Relaxed structures from a DFT study of interstitial Co in Al4Sb3As (P-43m)

They can include metastable forms and reference structures, such as a clean host or a free molecule. Learned potentials proposed many of the starting structures, and made any amorphous part.

A periodic cell (Al24As6CoSb18, charge +3), relaxed in r2SCAN+rVV10 with forces of up to 0.12 eV/Å left:
49
Lattice="-6.0351 -6.0351 6.0351 -6.0351 6.0351 6.0351 -6.0351 0 -12.0703" pbc="T T T"
Sb -9.041 0.007 -9.033
Al -7.485 1.461 -7.452
As -6.022 0.023 -6.068
Sb -9.099 -3.023 -5.953
Sb -9.061 3.033 -6.006
Al -10.733 -4.647 -4.675
Al -7.45 -1.389 -4.657
Al -13.483 -1.389 -4.6
Al -10.672 1.437 -4.618
Al -4.62 1.472 -4.621
Sb -3.061 0 -3.067
Sb -12.004 -3.031 -3.034
Co -9.066 -3.001 -3.029
Sb -6.139 -3.023 -3.033
Sb -9.057 -0.064 -3.043
Sb -15.076 0.005 -2.994
Sb -12.083 3.036 -3.026
Al -10.638 4.627 -1.475
Al -10.644 -1.416 -1.426
Al -4.647 -1.391 -1.448
Al -7.467 1.435 -1.433
Al -13.509 1.464 -1.431
Sb -9.016 -3.031 -0.086
As -12.081 0.007 -0.015
As -6.027 0.042 0.011
Sb -9.071 3.035 -0.042
Al -1.488 -1.457 1.431
Al -13.501 -1.41 1.44
Al -7.451 -1.394 1.428
Al -10.652 1.459 1.401
Al -7.491 4.587 1.43
Al -4.58 1.469 1.465
Sb -12.085 -3.002 3.013
Sb -6.048 -3.02 3.014
Sb -9.093 0.005 2.982
Sb -15.089 0.134 2.995
Sb -6.049 3.022 3.012
Al -7.527 -4.586 4.563
Al -10.598 -1.464 4.591
Al -4.64 -1.394 4.601
Al -7.525 1.471 4.558
Al -4.596 4.587 4.585
Al -13.432 1.384 4.656
As -6.074 0.044 6.006
Sb -9.113 3.03 5.994
As -6.105 5.995 5.979
Sb -9.02 -3.012 6.067
As -12.019 -0.04 6.068
Al -10.61 1.457 7.494

A periodic cell (Al24As6CoSb18, charge +3, atomic moments summing to 2.1 μB), relaxed in r2SCAN+rVV10:
49
Lattice="-6.0351 -6.0351 6.0351 -6.0351 6.0351 6.0351 -6.0351 0 -12.0703" pbc="T T T"
Al -7.519 1.445 -7.463
As -6.036 0.013 -6.069
Sb -9.099 -3.027 -5.981
Sb -9.071 3.032 -6.025
Al -10.719 -4.665 -4.631
Al -7.457 -1.379 -4.606
Al -4.615 1.446 -4.615
Al -10.665 1.455 -4.616
Sb -3.021 0.018 -3.059
Sb -12.073 -3.023 -3.022
Co -9.072 -3.006 -3.029
Sb -9.063 0.016 -3.03
Sb -12.086 3.026 -3.022
Al -4.59 -1.38 -1.459
Al -10.635 4.602 -1.453
Al -10.658 -1.375 -1.441
Al -13.517 1.449 -1.438
Al -7.459 1.451 -1.437
Sb -9.036 -3.026 -0.066
As -12.094 0.015 0.011
As -6.018 0.03 -0.009
As -0.064 -0.029 -0.043
Sb -9.054 3.029 -0.031
Al -1.488 -1.451 1.432
Al -13.522 -1.433 1.438
Al -7.448 -1.386 1.423
Al -10.602 1.442 1.406
Al -7.488 4.596 1.43
Al -4.59 1.466 1.456
Sb -12.076 -3.013 3.005
Sb -6.044 -3.021 3.01
Sb -15.102 0.037 3.005
Sb -9.066 -0.005 2.993
Sb -3.024 -0.002 3.024
Sb -12.078 3.014 2.998
Sb -6.044 3.023 3.007
Al -7.512 -4.573 4.57
Al -10.605 -1.446 4.585
Al -4.64 -1.385 4.596
Al -13.451 1.39 4.601
Al -7.503 1.469 4.557
Al -4.602 4.593 4.579
As -12.038 -0.022 6.047
As -6.073 0.036 6.02
Sb -9.094 3.013 5.995
Sb -9.037 -3.016 6.058
Al -7.49 -1.379 7.476
Al -10.621 1.459 7.479
Sb -9.07 0.016 9.071

A periodic cell (Al24As6CoSb18, charge +1, atomic moments summing to 1.9 μB), relaxed in r2SCAN+rVV10:
49
Lattice="-6.0351 -6.0351 6.0351 -6.0351 6.0351 6.0351 -6.0351 0 -12.0703" pbc="T T T"
Sb -9.048 -0.005 -9.042
Al -7.488 1.435 -7.462
Al -10.621 4.584 -7.48
Sb -9.061 -3.024 -6.025
As -6.037 -0.006 -6.029
Sb -9.055 3.018 -6.024
Al -10.645 -4.604 -4.598
Al -7.477 -1.451 -4.591
Al -10.639 1.438 -4.599
Al -4.597 1.438 -4.584
Sb -12.068 -3.021 -3.013
Co -9.044 -3.026 -3.032
Sb -15.084 0 -3.006
Sb -9.052 -0.012 -3.015
Sb -3.017 0 -3.025
Sb -12.069 3.018 -3.019
Sb -6.034 3.018 -3.013
Al -10.627 -1.448 -1.438
Al -4.588 -1.426 -1.436
Al -13.503 1.438 -1.446
Al -7.462 1.438 -1.432
Al -10.633 4.585 -1.439
Sb -9.042 -3.023 -0.01
As -12.067 -0.006 0.001
As -6.02 0.011 0.013
Sb -9.049 3.018 -0.009
Al -13.506 -1.45 1.444
Al -1.458 -1.455 1.448
Al -7.462 -1.432 1.445
Al -10.614 1.437 1.432
Al -7.481 4.582 1.449
Al -4.576 1.458 1.466
Sb -6.034 -3.021 3.019
Sb -15.086 0.013 3.02
Sb -9.055 -0.005 3.01
Sb -12.07 3.013 3.02
Sb -6.034 3.021 3.021
Al -7.488 -4.583 4.587
Al -10.609 -1.455 4.592
Al -4.607 -1.43 4.594
Al -13.49 1.429 4.604
Al -7.493 1.456 4.575
Sb -9.043 -3.018 6.048
As -12.056 -0.01 6.044
As -6.049 0.01 6.028
Sb -9.06 3.018 6.027
As -6.046 6.027 6.032
Al -7.48 -1.429 7.476
Al -10.613 1.452 7.489

A periodic cell (Al24As6CoSb18, charge -1), relaxed in r2SCAN+rVV10:
49
Lattice="-6.0351 -6.0351 6.0351 -6.0351 6.0351 6.0351 -6.0351 0 -12.0703" pbc="T T T"
Al -7.489 1.409 -7.542
Sb -9.057 -2.964 -6.078
Sb -9.087 2.909 -6.078
As -6.05 -0.001 -6.044
Al -10.609 -4.608 -4.601
Al -7.488 -1.441 -4.583
Al -10.675 1.409 -4.605
Al -4.597 1.435 -4.585
Sb -3.014 -0.046 -3.063
Sb -12.06 -3.027 -3.037
Sb -6.048 -3.022 -3.017
Sb -9.088 -0.009 -3.016
Sb -12.088 3.009 -3.025
Al -13.581 1.404 -1.531
Al -7.497 1.447 -1.466
Al -10.677 -1.455 -1.445
Al -4.586 -1.441 -1.449
Al -10.661 4.546 -1.432
Al -15.841 -0.628 -0.627
Sb -9.082 -3.024 -0.013
As -12.102 0.011 0.001
As -6.056 -0.004 -0.016
As -0.061 0.04 0.032
Sb -9.048 3.012 0.009
Co -14.372 0.681 0.705
Al -13.583 -1.54 1.409
Al -7.507 -1.451 1.421
Al -10.629 1.443 1.444
Al -4.682 1.481 1.482
Al -7.404 4.482 1.504
Sb -12.068 -3.006 3.015
Sb -6.058 -3.048 2.976
Sb -9.044 0.009 3.008
Sb -3.05 -0.03 2.975
Sb -15.097 -0.045 3.081
Sb -5.826 3.158 3.148
Al -7.507 -4.615 4.548
Al -4.643 -1.458 4.544
Al -7.406 1.516 4.473
Al -10.609 -1.441 4.584
Al -13.514 1.435 4.598
Sb -9.082 -3.073 6.003
As -12.09 -0.028 6.028
As -6.079 -0.019 5.998
Sb -9.047 2.986 5.985
Al -7.492 -1.507 7.428
Al -10.636 1.434 7.432
Al -7.503 4.561 7.457
Sb -9.078 -0.047 8.948

A periodic cell (Al24As6CoSb18, charge -1, atomic moments summing to 2 μB), relaxed in r2SCAN+rVV10:
49
Lattice="-6.0351 -6.0351 6.0351 -6.0351 6.0351 6.0351 -6.0351 0 -12.0703" pbc="T T T"
Sb -9.043 -0.008 -9.038
Al -7.474 1.461 -7.473
Sb -9.075 -3.008 -6.02
As -6.027 0.035 -6.039
Sb -9.053 3.017 -6.029
Al -10.624 -4.575 -4.575
Al -7.475 -1.468 -4.592
Al -10.631 1.455 -4.58
Al -4.58 1.477 -4.617
Sb -12.076 -3.015 -3.026
Co -9.019 -3.007 -3.02
Sb -6.032 -3.016 -3.012
Sb -15.085 -0.001 -2.992
Sb -9.051 -0.012 -3.016
Sb -3.019 -0.001 -3.04
Sb -12.078 3.024 -3.004
Al -10.62 -1.479 -1.451
Al -7.473 1.456 -1.451
Al -4.579 -1.424 -1.443
Al -13.519 1.472 -1.414
Al -10.628 4.594 -1.435
Sb -9.023 -3.008 -0.014
As -12.074 0.029 0.005
As -6.017 0.016 0
Sb -9.05 3.018 -0.004
Al -13.508 -1.442 1.436
Al -7.455 -1.425 1.449
Al -10.632 1.457 1.437
Al -4.576 1.437 1.464
Al -7.468 4.571 1.456
Sb -12.061 -3.011 3.007
Sb -6.039 -3.034 3.024
Sb -15.085 0.006 3.019
Sb -9.063 -0.008 3.008
Sb -6.039 3.001 3.026
Al -7.478 -4.637 4.59
Al -10.597 -1.472 4.607
Al -4.614 -1.427 4.592
Al -7.501 1.439 4.583
Al -13.505 1.452 4.585
Al -4.601 4.572 4.586
Sb -9.028 -3.039 6.046
As -12.054 -0.049 6.045
As -6.052 0.016 6.037
Sb -9.084 3.001 6.037
As -6.044 5.989 6.032
Al -7.494 -1.423 7.479
Al -10.629 1.402 7.491
Al -7.504 4.566 7.469

A periodic cell (Al24As6CoSb18, charge -3), relaxed in r2SCAN+rVV10 with forces of up to 0.13 eV/Å left:
49
Lattice="-6.0351 -6.0351 6.0351 -6.0351 6.0351 6.0351 -6.0351 0 -12.0703" pbc="T T T"
Al -7.471 1.387 -7.555
Al -10.592 -1.484 -7.459
As -5.99 0.031 -6.056
Sb -9.134 2.816 -6.114
Sb -8.964 -2.91 -5.975
Al -10.565 -4.705 -4.698
Al -7.455 -1.331 -4.562
Al -10.686 1.379 -4.569
Al -4.593 1.479 -4.587
Sb -12.018 -3.069 -3.072
Sb -3.029 -0.032 -3.074
Sb -6.05 -3.007 -3.02
Sb -9.086 0.008 -2.952
Sb -12.125 2.97 -2.979
Al -4.588 -1.447 -1.458
Al -13.684 1.318 -1.478
Al -10.622 4.586 -1.479
Al -10.726 -1.416 -1.41
Al -7.488 1.481 -1.446
Al -15.83 -0.656 -0.651
Sb -9.073 -2.961 0.019
As -6.047 0.001 -0.01
As -0.112 -0.025 -0.017
Sb -9.037 3.052 0.015
As -12.081 0.064 0.059
Co -14.459 0.611 0.618
Al -13.723 -1.484 1.309
Al -10.594 1.461 1.441
Al -7.483 -1.435 1.467
Al -4.665 1.476 1.477
Al -7.402 4.502 1.495
Sb -12.142 -2.968 2.955
Sb -6.018 -3.05 3.009
Sb -3.043 -0.052 2.964
Sb -9.039 0.025 3.038
Sb -15.048 0.033 3.121
Sb -5.853 3.131 3.13
Al -7.521 -4.631 4.543
Al -7.397 1.496 4.505
Al -10.652 -1.45 4.553
Al -13.519 1.478 4.648
Sb -9.101 -3.074 5.966
As -12.081 -0.009 6.033
As -6.062 -0.047 6.01
Sb -9.05 2.985 5.984
Al -7.477 -1.541 7.407
Al -10.623 1.425 7.425
Al -7.498 4.532 7.462
Sb -9.088 -0.104 8.878

A periodic cell (Al24As6CoSb18, charge -2, atomic moments summing to 0.8 μB), relaxed in r2SCAN+rVV10 with forces of up to 0.12 eV/Å left:
49
Lattice="-6.0351 -6.0351 6.0351 -6.0351 6.0351 6.0351 -6.0351 0 -12.0703" pbc="T T T"
Al -7.483 1.4 -7.548
Sb -9.119 2.865 -6.105
Sb -9.023 -2.914 -6.041
As -6.023 0.016 -6.048
Al -10.577 -4.657 -4.652
Al -7.474 -1.387 -4.575
Al -10.678 1.396 -4.59
Al -4.597 1.456 -4.58
Sb -12.04 -3.051 -3.059
Sb -3.018 -0.04 -3.067
Sb -6.049 -3.016 -3.02
Sb -9.086 0 -2.988
Sb -12.112 2.985 -3.003
Al -4.584 -1.446 -1.455
Al -13.639 1.36 -1.498
Al -7.491 1.463 -1.46
Al -10.691 -1.448 -1.436
Al -10.654 4.553 -1.446
Al -15.813 -0.624 -0.62
Sb -9.075 -3.002 0.007
As -12.076 0.029 0.023
As -6.052 -0.005 -0.017
As -0.079 0.007 0.003
Sb -9.044 3.023 0.013
Co -14.391 0.672 0.69
Al -13.662 -1.507 1.354
Al -7.493 -1.446 1.443
Al -10.61 1.447 1.446
Al -4.676 1.478 1.474
Al -7.403 4.486 1.5
Sb -6.038 -3.051 2.993
Sb -12.11 -2.983 2.981
Sb -9.042 0.011 3.022
Sb -3.045 -0.038 2.96
Sb -15.081 -0.015 3.122
Sb -5.84 3.139 3.135
Al -7.404 1.506 4.484
Al -7.512 -4.623 4.551
Al -4.612 -1.451 4.565
Al -10.635 -1.448 4.567
Al -13.514 1.451 4.625
Sb -9.093 -3.071 5.984
As -12.085 -0.02 6.034
As -6.078 -0.028 6.005
Sb -9.047 2.986 5.983
Al -7.489 -1.518 7.421
Al -10.623 1.428 7.43
Al -7.496 4.552 7.455
Sb -9.091 -0.082 8.919

A periodic cell (Al24As6CoSb18, atomic moments summing to 1.3 μB), relaxed in r2SCAN+rVV10:
49
Lattice="-6.0351 -6.0351 6.0351 -6.0351 6.0351 6.0351 -6.0351 0 -12.0703" pbc="T T T"
Al -7.447 1.475 -7.548
Sb -9.022 -3.064 -6.067
As -6.039 -0.001 -6.088
Sb -8.99 3.057 -6.06
As -12.081 0.006 -6.009
Al -10.625 -4.803 -4.807
Al -7.467 -1.462 -4.616
Al -4.595 1.427 -4.635
Al -10.59 1.476 -4.625
Al -13.485 -1.474 -4.539
Sb -11.958 -3.116 -3.13
Sb -9.034 0.007 -3.054
Sb -12.036 3.068 -3.085
Sb -15.059 -0.001 -2.972
Sb -3.073 -0.019 -3.044
Al -10.613 -1.485 -1.523
Al -7.477 1.446 -1.455
Al -13.418 1.492 -1.512
Al -10.592 4.604 -1.49
Al -4.605 -1.444 -1.42
Al -16.669 -1.235 -1.227
Sb -9.053 -3.016 -0.022
Co -14.745 -0.033 -0.006
As -12.034 -0.013 -0.045
As -6.047 0.018 0.026
As -0.306 0.009 0.001
Sb -9.038 3.029 -0.015
Al -7.494 -1.45 1.449
Al -10.611 1.457 1.429
Al -13.4 -1.498 1.471
Al -1.603 -1.473 1.489
Al -4.637 1.487 1.512
Al -7.473 4.566 1.488
Sb -11.995 -3.041 3.047
Sb -6.086 -3.031 3.048
Sb -15.036 -0.011 2.951
Sb -9.041 0.022 3.017
Sb -12.057 3.026 3.006
Sb -3.088 0.009 3.079
Sb -5.974 3.116 3.134
Al -7.65 -4.534 4.566
Al -4.632 -1.478 4.623
Al -10.62 -1.396 4.617
Al -13.512 1.464 4.56
Al -7.467 1.478 4.596
Sb -9.111 -2.967 6.095
As -12.11 0.003 6.053
Sb -9.123 2.961 6.056
Al -10.671 1.418 7.538

A periodic cell (Al24As6CoSb18, atomic moments summing to 2.3 μB), relaxed in r2SCAN+rVV10:
49
Lattice="-6.0351 -6.0351 6.0351 -6.0351 6.0351 6.0351 -6.0351 0 -12.0703" pbc="T T T"
Sb -9.043 -0.006 -9.043
Al -7.472 1.452 -7.477
Sb -9.068 -3.014 -6.018
As -6.028 0.02 -6.039
Sb -9.045 3.018 -6.028
Al -10.64 -4.605 -4.599
Al -13.509 -1.428 -4.59
Al -7.475 -1.448 -4.593
Al -10.631 1.451 -4.59
Al -4.585 1.458 -4.601
Sb -12.055 -3.017 -3.023
Co -9.047 -3.018 -3.024
Sb -6.047 -3.017 -3.009
Sb -15.082 -0.002 -3.002
Sb -9.053 -0.006 -3.014
Sb -3.019 -0.001 -3.031
Sb -12.075 3.021 -3.011
Al -10.628 -1.448 -1.436
Al -4.593 -1.427 -1.442
Al -7.47 1.45 -1.441
Al -13.516 1.457 -1.43
Al -10.629 4.593 -1.44
Sb -9.034 -3.014 -0.015
As -12.077 0.02 0.011
As -6.02 0.016 0.007
Sb -9.055 3.017 -0.003
Al -13.507 -1.443 1.446
Al -7.461 -1.431 1.445
Al -10.63 1.452 1.445
Al -4.573 1.449 1.462
Al -7.478 4.572 1.454
Sb -12.062 -3.015 3.016
Sb -6.035 -3.025 3.02
Sb -15.087 0.009 3.02
Sb -9.059 -0.007 3.011
Sb -6.036 3.007 3.022
Al -7.481 -4.61 4.585
Al -10.6 -1.468 4.602
Al -4.607 -1.43 4.594
Al -13.497 1.429 4.602
Al -7.498 1.449 4.58
Al -4.589 4.572 4.585
Sb -9.027 -3.029 6.047
As -6.047 0.016 6.031
Sb -9.078 3.007 6.03
As -6.05 5.997 6.022
As -12.052 -0.039 6.051
Al -10.622 1.425 7.491
Al -7.501 4.568 7.473

A periodic cell (Al24As6CoSb18, charge +2, atomic moments summing to 1.3 μB), relaxed in r2SCAN+rVV10:
49
Lattice="-6.0351 -6.0351 6.0351 -6.0351 6.0351 6.0351 -6.0351 0 -12.0703" pbc="T T T"
Sb -9.065 -0.005 -9.036
Al -7.526 1.448 -7.458
As -6.051 0.009 -6.058
Sb -9.101 -3.022 -5.976
Sb -9.079 3.035 -6.016
Al -10.725 -4.616 -4.608
Al -7.453 -1.421 -4.6
Al -10.67 1.448 -4.607
Al -4.617 1.454 -4.629
Sb -3.021 0.024 -3.063
Sb -12.109 -3.017 -3.013
Co -9.069 -2.996 -3.026
Sb -15.105 0.024 -2.994
Sb -9.062 -0.011 -3.029
Sb -12.087 3.03 -3.016
Al -10.669 -1.422 -1.458
Al -4.586 -1.399 -1.464
Al -10.641 4.608 -1.454
Al -7.456 1.446 -1.446
Al -13.513 1.455 -1.425
Sb -9.029 -3.024 -0.078
As -12.074 0.008 -0.001
As -6.011 0.029 -0.013
As -0.048 -0.016 -0.023
Sb -9.05 3.034 -0.041
Al -1.48 -1.452 1.438
Al -13.518 -1.428 1.431
Al -7.444 -1.403 1.412
Al -10.6 1.449 1.403
Al -7.485 4.587 1.426
Al -4.589 1.466 1.46
Sb -12.076 -3.007 2.997
Sb -6.046 -3.017 3.008
Sb -9.062 -0.005 2.982
Sb -15.098 0.062 3.006
Sb -12.053 3.021 2.994
Sb -6.045 3.031 3.008
Al -7.506 -4.575 4.572
Al -10.61 -1.453 4.577
Al -4.648 -1.401 4.604
Al -13.439 1.421 4.588
Al -7.504 1.467 4.557
Al -4.605 4.589 4.586
Sb -9.048 -3.012 6.046
As -12.044 -0.016 6.035
As -6.081 0.031 6.029
Sb -9.081 3.023 6.005
Al -7.504 -1.399 7.48
Al -10.621 1.461 7.479

A periodic cell (Al24As6CoSb18, charge +2, atomic moments summing to 2.6 μB), relaxed in r2SCAN+rVV10:
49
Lattice="-6.0351 -6.0351 6.0351 -6.0351 6.0351 6.0351 -6.0351 0 -12.0703" pbc="T T T"
Al -7.5 1.442 -7.472
As -6.03 0.012 -6.06
Sb -9.083 -3.013 -6.016
Sb -9.061 3.029 -6.037
Al -10.676 -4.645 -4.629
Al -7.48 -1.391 -4.618
Al -4.61 1.45 -4.601
Al -10.658 1.458 -4.62
Sb -12.055 -3.015 -3.027
Co -9.066 -3.004 -3.026
Sb -6.072 -3.014 -3.027
Sb -9.064 0.02 -3.026
Sb -3.03 0.012 -3.048
Sb -12.087 3.03 -3.034
Al -4.608 -1.394 -1.45
Al -13.516 1.45 -1.459
Al -10.646 4.581 -1.455
Al -10.654 -1.384 -1.436
Al -7.468 1.459 -1.436
Sb -9.044 -3.011 -0.047
As -12.101 0.016 0.008
As -6.029 0.036 0
As -0.044 -0.013 -0.037
Sb -9.066 3.03 -0.018
Al -13.518 -1.455 1.436
Al -1.48 -1.45 1.428
Al -7.461 -1.402 1.429
Al -10.627 1.445 1.42
Al -7.493 4.586 1.44
Al -4.586 1.47 1.463
Sb -12.074 -3.006 3.012
Sb -6.045 -3.012 3.005
Sb -15.098 0.013 3.009
Sb -9.072 0.004 2.996
Sb -3.017 0.002 3.017
Sb -6.046 3.031 3.01
Al -7.509 -4.566 4.57
Al -10.609 -1.45 4.585
Al -4.632 -1.401 4.581
Al -13.48 1.386 4.609
Al -7.506 1.47 4.556
Al -4.597 4.589 4.576
As -6.062 0.034 6.016
Sb -9.087 3.026 5.997
Sb -9.044 -3.011 6.053
As -12.046 -0.016 6.053
Al -7.483 -1.398 7.465
Al -10.616 1.467 7.48
Sb -9.061 0.01 9.06

A periodic cell (Al24As6CoSb18, charge -1, atomic moments summing to 1.7 μB), relaxed in r2SCAN+rVV10:
49
Lattice="-6.0351 -6.0351 6.0351 -6.0351 6.0351 6.0351 -6.0351 0 -12.0703" pbc="T T T"
Al -7.512 1.346 -7.542
Al -10.557 4.541 -7.45
Sb -9.076 -2.978 -6.003
As -12.077 -0.027 -6.012
As -6.002 -0.039 -6.028
Sb -9.01 2.917 -6.014
Al -13.462 4.562 -4.636
Al -10.527 -4.659 -4.549
Al -13.486 -1.498 -4.549
Al -7.511 -1.418 -4.532
Al -4.497 1.344 -4.507
Al -10.574 1.366 -4.534
Sb -11.999 3.05 -3.061
Sb -12.024 -3.11 -3.007
Sb -6.048 -2.981 -2.96
Sb -2.95 -0.109 -2.957
Sb -15.027 -0.018 -2.971
Sb -6.014 2.928 -3.007
Sb -9.167 -0.144 -2.869
Al -7.516 1.383 -1.466
Al -13.526 1.609 -1.482
Al -10.532 4.616 -1.492
Al -4.587 -1.473 -1.379
Al -10.895 -1.529 -1.141
Co -12.002 -3.422 -0.033
Sb -9.039 -3.122 -0.015
As -18.045 -0.015 -0.008
As -6.04 -0.016 0.025
As -12.043 0.339 0.011
Sb -8.971 3.057 -0.014
Al -13.162 -1.562 1.136
Al -7.498 -1.495 1.431
Al -4.568 1.406 1.455
Al -10.557 1.609 1.502
Al -7.389 4.561 1.456
Sb -14.907 -0.156 2.88
Sb -6.035 -3.052 3.006
Sb -3.026 -0.108 2.978
Sb -9.053 -0.013 2.992
Sb -5.981 2.978 3.046
Al -13.509 1.362 4.545
Al -7.444 -4.626 4.598
Al -10.59 -1.494 4.575
Al -4.625 -1.471 4.6
Al -7.472 1.403 4.587
Sb -9.023 -3.054 6.047
As -12.007 -0.027 6.033
Sb -9.028 2.972 6.05
Al -10.579 1.398 7.51

A periodic cell (Al24As6CoSb18, charge -1, atomic moments summing to 1.7 μB), relaxed in r2SCAN+rVV10 with forces of up to 0.14 eV/Å left:
49
Lattice="-6.0351 -6.0351 6.0351 -6.0351 6.0351 6.0351 -6.0351 0 -12.0703" pbc="T T T"
Al -7.519 1.509 -7.676
Al -10.534 -1.501 -7.457
As -6.036 0.016 -6.407
Sb -9.011 2.992 -6.055
Sb -8.869 -2.884 -5.919
Al -10.522 -4.531 -4.641
Al -13.49 -1.412 -4.6
Al -10.585 1.402 -4.623
Al -13.456 4.596 -4.589
Al -7.129 -1.109 -4.5
Al -4.891 1.132 -4.525
Sb -12.008 -2.97 -3.086
Sb -12.041 2.957 -3.072
Sb -15.055 0.006 -2.981
Sb -9.044 -0.013 -2.984
Sb -6.045 3.008 -2.961
Sb -6.056 -3.022 -2.936
Sb -3.026 0.001 -2.942
Co -5.956 0.017 -2.615
Al -10.565 4.556 -1.595
Al -16.632 -1.459 -1.437
Al -10.57 -1.496 -1.398
Al -4.519 -1.535 -1.36
Al -13.506 1.487 -1.405
Al -7.575 1.506 -1.38
As -18.051 0.027 0.002
As -12.036 -0.007 -0.008
As -6.096 -0.026 -0.002
Sb -9.119 3.076 0.067
Sb -9.193 -3.16 0.156
Al -13.467 -1.461 1.432
Al -7.536 -1.512 1.433
Al -4.624 1.439 1.4
Al -10.658 1.447 1.497
Al -7.5 4.611 1.494
Sb -3.054 -0.018 2.938
Sb -6.014 -3.008 3.038
Sb -15.023 0.016 2.97
Sb -9.043 -0.003 3.018
Sb -6.022 3.017 3.017
Al -7.467 -4.568 4.613
Al -10.631 -1.427 4.603
Al -7.452 1.431 4.576
Al -13.57 1.46 4.666
As -5.995 -0.024 5.991
Sb -9.051 -2.996 6.05
As -12.076 0.007 6.072
Sb -8.988 2.959 6.103
Al -10.621 1.427 7.529

A periodic cell (Al24As6CoSb18, charge -1, atomic moments summing to 1.6 μB), relaxed in r2SCAN+rVV10 with forces of up to 0.18 eV/Å left:
49
Lattice="-6.0351 -6.0351 6.0351 -6.0351 6.0351 6.0351 -6.0351 0 -12.0703" pbc="T T T"
Al -7.496 1.394 -7.547
As -6.029 0.015 -6.056
Sb -9.12 2.875 -6.102
Sb -9.053 -2.922 -6.018
Al -10.674 -4.629 -4.667
Al -7.462 -1.396 -4.568
Al -10.682 1.396 -4.588
Al -4.601 1.452 -4.582
Sb -3.024 -0.041 -3.073
Sb -12.073 -3.034 -3.042
Sb -6.037 -3.013 -3.012
Sb -9.075 0.006 -3.002
Sb -12.101 3.001 -3.006
Al -10.655 -1.464 -1.461
Al -13.613 1.363 -1.511
Al -7.485 1.45 -1.452
Al -4.573 -1.442 -1.447
Al -10.646 4.551 -1.435
Al -15.847 -0.635 -0.62
Sb -9.074 -3.009 0.01
As -12.06 0 0.023
As -6.048 -0.01 -0.015
As -0.101 -0.003 -0.011
Sb -9.033 3.02 0.009
Co -14.395 0.686 0.732
Al -13.608 -1.556 1.342
Al -7.49 -1.445 1.438
Al -10.608 1.457 1.452
Al -4.682 1.482 1.473
Al -7.401 4.489 1.506
Sb -6.045 -3.051 2.988
Sb -12.091 -2.995 3.01
Sb -9.036 0.014 3.01
Sb -3.042 -0.033 2.951
Sb -15.086 0.022 3.098
Sb -5.833 3.146 3.138
Al -7.527 -4.615 4.537
Al -4.619 -1.442 4.538
Al -7.396 1.502 4.477
Al -10.618 -1.435 4.572
Al -13.492 1.463 4.637
Sb -9.094 -3.071 5.988
As -12.079 -0.023 6.039
As -6.073 -0.032 6.006
Sb -9.045 2.969 5.978
Al -7.5 -1.513 7.416
Al -10.624 1.431 7.438
Al -7.513 4.539 7.452
Sb -9.088 -0.078 8.941

A periodic cell (Al48As12CoSb36, atomic moments summing to 2.3 μB), relaxed in r2SCAN+rVV10:
97
Lattice="6.0351 12.0703 6.0351 6.0351 6.0351 -12.0703 -6.0351 12.0703 -6.0351" pbc="T T T"
Sb 0 15.092 -15.088
Al 1.442 16.664 -13.512
Sb 3.023 9.048 -12.069
As 0.002 12.072 -12.07
Sb 3.021 15.094 -12.067
As -0.004 18.102 -12.064
Sb 3.016 21.117 -12.084
Al 4.591 10.632 -10.628
Al 1.448 13.521 -10.622
Al -1.453 16.656 -10.618
Al 4.596 16.652 -10.612
Al 1.443 19.55 -10.623
Al 4.593 22.701 -10.629
Sb 3.023 6.034 -9.059
Sb 6.05 9.051 -9.051
Sb 3.024 12.072 -9.05
Sb 3.031 18.107 -9.062
Sb 6.034 21.117 -9.057
Sb 3.018 24.139 -9.059
Sb 0.003 15.086 -9.047
Sb 6.033 15.07 -9.04
Al 4.588 7.478 -7.48
Al 1.451 10.62 -7.49
Al 7.475 10.64 -7.476
Al -1.443 13.513 -7.484
Al 4.58 13.518 -7.468
Al 1.46 16.669 -7.5
Al 7.48 16.657 -7.485
Al 4.586 19.555 -7.482
Al 1.45 22.694 -7.486
Al 7.48 22.694 -7.483
Al 4.59 25.587 -7.488
As 0.022 18.109 -6.055
As 0.001 6.037 -6.034
Sb -3.016 9.058 -6.037
Sb 3.022 9.052 -6.033
As 0.007 12.067 -6.04
As 6.017 12.074 -6.013
Sb -3.015 15.084 -6.022
Sb 3.012 15.094 -6.038
Sb 9.042 15.073 -6.038
As 6.034 18.103 -6.035
Sb 3.024 21.129 -6.033
Sb 3.02 27.155 -6.04
Al 1.448 7.487 -4.588
Al -1.439 10.628 -4.594
Al 4.573 10.633 -4.575
Al -4.603 13.508 -4.604
Al 1.449 13.515 -4.595
Al 7.471 13.521 -4.582
Al 10.611 16.646 -4.597
Al -1.44 16.674 -4.596
Al 4.586 16.659 -4.587
Al 1.454 19.556 -4.601
Al 7.481 19.554 -4.589
Al 4.588 22.701 -4.585
Sb 0.002 3.013 -3.012
Sb 3.018 6.037 -3.011
Sb 0.004 9.057 -3.013
Sb 6.037 9.06 -3.025
Sb -3.017 12.082 -3.019
Sb 3.008 12.072 -3.006
Co -3.013 15.093 -3.025
Sb -0.012 15.083 -3.02
Sb 6.038 15.093 -3.012
Sb -3.018 18.094 -3.019
Sb 3.012 18.105 -3.019
Sb -0.002 21.107 -3.029
Sb 6.03 21.118 -3.017
Sb 3.011 24.139 -3.013
Al -1.455 7.491 -1.455
Al 4.604 7.484 -1.46
Al 4.59 13.519 -1.451
Al 1.438 22.681 -1.461
Al 1.442 4.597 -1.444
Al 1.459 10.616 -1.441
Al -1.433 13.504 -1.436
Al 1.443 16.666 -1.444
Al 7.485 16.665 -1.448
Al -1.443 19.549 -1.444
Al 4.584 19.552 -1.447
As -0.007 6.043 -0.006
Sb 3.033 9.035 -0.005
As 0.011 12.049 0.011
As 6.037 12.068 -0.002
Sb 3.014 15.082 -0.003
As 0.008 18.112 0.007
Al 1.444 7.483 1.441
Al 4.588 10.622 1.444
Al 1.449 13.513 1.447
Al 7.482 13.52 1.444
Al 4.588 16.659 1.444
Al 1.454 19.563 1.452
Sb 3.018 12.067 3.017
Sb 3.017 18.1 3.018
Al 4.586 13.511 4.584
As 6.023 12.046 6.023
